formula	space group	method	result
RhPd$_{2}$Al$_{2}$	Cmmm, orthorhombic	r2SCAN	shortest Pd–Al bond length 2.54 angstrom; shortest Rh–Al bond length 2.58 angstrom
CsRbCaBr$_{4}$	I4mm, tetragonal	r²SCAN+rVV10	shortest Ca–Br bond length 2.80 angstrom; shortest Rb–Br bond length 3.42 angstrom; shortest Cs–Br bond length 3.46 angstrom
C11H10Cl2N2	Cc	r²SCAN+rVV10	shortest H–N bond length 1.02 angstrom; shortest C–H bond length 1.08 angstrom; shortest C–N bond length 1.32 angstrom; minimum C–C interatomic distance 1.37 angstrom; shortest C–Cl bond length 1.74 angstrom
Pd5Sn	C2/m	r2SCAN	minimum Pd–Pd interatomic distance 2.77 angstrom; shortest Pd–Sn bond length 2.78 angstrom